Simulation summary

ordered HfAs0.5P0.5 [P6_3/mmc]
functional: r²SCAN
maximum ρλ over the transport axes: 44.8 ×10⁻¹⁶ Ω m²

lanthanum manganese gold nitride (La2MnAuN) [P4/mmm]
functional: r²SCAN
shortest Mn–N bond length: 1.91 Å
shortest La–N bond length: 2.65 Å
shortest La–Au bond length: 3.27 Å